DFT (r2SCAN) gives amorphous Zr64Y36 oxynitride with 50% N (remark: a learned potential made the glass) a static k value of 25.4.